Computed values

r²SCAN+U predicts that Na3MnI2Cl3 [P2/m] (remark: the magnetic order is undecided) has a net spin moment of 0.56 μB per atom. r²SCAN+rVV10 gives RbBi2CuTe4 [Cmcm] a shear modulus μ of 14 GPa and a tensile modulus of 37 GPa. r²SCAN gives Zn2Ni3GaO8 [R3m] a net spin moment of 0.21 μB per atom. r²SCAN+rVV10 predicts that MnCl [P-3m1] has a net spin moment of 0.00 μB per atom. r²SCAN predicts that Sc2Ti2IrB5 [Cmcm] (remark: the magnetic order is undecided) has a net spin moment of 0.06 μB per atom. r²SCAN predicts that LiPaO3 [P63/mmc] has a shear modulus μ of 80 GPa and a tensile modulus of 210 GPa. r²SCAN predicts that LuFe4Si2 [P4_2/mnm] has a ρ_calc of 7.73 g/cc, a ΔE vs. competing phases of 43 meV/atom, a cohesive energy (E_coh) of 4.98 eV atom⁻¹ and a N(EF) of 0.48 per eV per atom. PBE predicts that Ti6GaPb [P-6m2] has a formation energy of -0.16 eV atom⁻¹.